Al1 Mn4 W1 [F-43m, No. 216] was studied in vdW-DF-cx, where its mean density of states in a window of roughly ±0.2 eV centred on EF equals 1.377 states/eV per atom and its spin polarisation of the electronic states near the Fermi level equals -0.05 %.
Within r2SCAN, ordered LuSe0.8S0.2 [I4/mmm, No. 139] is found to have a mean density of states in a window of roughly ±0.2 eV centred on EF of 0.350 states/eV per atom.
Al5 Hf1 Ni2 [I4/mmm, No. 139] (-3% biaxial strain in the (001) plane) was studied in HSE06, where its mean density of states in a window of roughly ±0.2 eV centred on EF equals 0.199 states/eV per atom.
Within TM, Al2 Mo1 Ti3 [P4/mmm, No. 123] (at 8 GPa) is found to have a mean density of states in a window of roughly ±0.2 eV centred on EF of 0.644 states/eV per atom.
Within MS1, Ag1 Ni1 Pd4 Sn2 [Pmmm, No. 47] is found to have a mean density of states in a window of roughly ±0.2 eV centred on EF of 0.418 states/eV per atom.
Within MS-B86bl, C1 Ga1 Ti3 [Pm-3m, No. 221] is found to have a mean density of states in a window of roughly ±0.2 eV centred on EF of 0.598 states/eV per atom.
Within HSE06, Ru1 Sc1 Zn5 [P4/mmm, No. 123] is found to have a mean density of states in a window of roughly ±0.2 eV centred on EF of 0.504 states/eV per atom.
Within r2SCAN, Ag1 Al4 Ni1 Pt2 [Pmmm, No. 47] is found to have a mean density of states in a window of roughly ±0.2 eV centred on EF of 0.280 states/eV per atom.
Hf2InTe4 [P2/m] (+3% uniaxial strain along [010], other dimensions held) was studied in r2SCAN, where its mean density of states in a window of roughly ±0.2 eV centred on EF equals 0.422 states/eV per atom, its energy relative to the unstrained structure equals 6.371 meV per atom and its uniaxial tensile stress (negative in compression) equals 1.905 GPa.
C1 Pb1 Y3 [Pm-3m, No. 221] (-1.6% biaxial strain in the (110) plane) was studied in r2SCAN, where its mean density of states in a window of roughly ±0.2 eV centred on EF equals 0.440 states/eV per atom, its energy relative to the unstrained structure equals 7.533 meV per atom and its half-trace of the in-plane stress tensor (compression negative) equals -3.206 GPa.
Within HSE06, Al1 Nb2 [I4/mmm, No. 139] (on the lattice of Nb2In) is found to have a mean density of states in a window of roughly ±0.2 eV centred on EF of 0.620 states/eV per atom and an average vF of 4.381 10⁵ m/s.
Within HSE06, Ir4 Mg1 Ti3 [R-3m, No. 166] is found to have a mean density of states in a window of roughly ±0.2 eV centred on EF of 0.822 states/eV per atom.
Within rev-vdW-DF2, Cu1 Ni1 Ru1 [Imm2, No. 44] is found to have a mean density of states in a window of roughly ±0.2 eV centred on EF of 1.550 states/eV per atom and an average vF of 2.016 10⁵ m/s.
Mn1 Ti1 W2 [P4/nmm, No. 129] (+2.4% biaxial strain in the (001) plane, other dimensions held) was studied in LAK, where its mean density of states in a window of roughly ±0.2 eV centred on EF equals 0.535 states/eV per atom, its energy relative to the unstrained structure equals 29.78 meV per atom and its half-trace of the in-plane stress tensor (compression negative) equals 12.54 GPa.
SiPd2 [I4/mmm] (+1.12% shear strain between [100] and [001]) was studied in r2SCAN, where its mean density of states in a window of roughly ±0.2 eV centred on EF equals 0.333 states/eV per atom, its energy relative to the unstrained structure equals 0.355 meV per atom and its tangential stress equals 0.726 GPa.
Au5 Pd2 Zn1 [I4/mmm, No. 139] was studied in r2SCAN, where its mean density of states in a window of roughly ±0.2 eV centred on EF equals 0.342 states/eV per atom.
Bi1 H6 Rb1 [Pmmm, No. 47] (at 2.5 GPa) was studied in r2SCAN+D3(BJ), where its mean density of states in a window of roughly ±0.2 eV centred on EF equals 0.181 states/eV per atom.
Nb4ReMo [Cmmm] (at 6 GPa) was studied in r2SCAN-L, where its mean density of states in a window of roughly ±0.2 eV centred on EF equals 0.573 states/eV per atom.
Within PBEsol, NiAu5Ga2Bi2 [P3m1] is found to have a mean density of states in a window of roughly ±0.2 eV centred on EF of 0.400 states/eV per atom.
Li2 Pd3 Sr1 [P6/mmm, No. 191] was studied in r2SCAN, where its mean density of states in a window of roughly ±0.2 eV centred on EF equals 0.258 states/eV per atom.
Within optB86b-vdW, Ca1 Pt1 Si3 [Cmmm, No. 65] is found to have a mean density of states in a window of roughly ±0.2 eV centred on EF of 0.334 states/eV per atom.
Co1 Mn2 Ni6 [C2/m, No. 12] (on the lattice of CoPd2Ni6) was studied in PBEsol, where its mean density of states in a window of roughly ±0.2 eV centred on EF equals 1.327 states/eV per atom, its spin polarisation of the electronic states near the Fermi level equals -22.99 % and its largest local spin magnetic moment μ_spin equals 3.109 μB.
Fe2 N6 Y1 [P6/mmm, No. 191] was studied in optB88-vdW+U+SOC (remark: doubtful), where its mean density of states in a window of roughly ±0.2 eV centred on EF equals 0.303 states/eV per atom.
Within HSE06, Ce1 Fe1 Si2 [Cmcm, No. 63] (remark: doubtful: the k-mesh, or the interpolation on it, may be too coarse) is found to have a mean density of states in a window of roughly ±0.2 eV centred on EF of 0.654 states/eV per atom.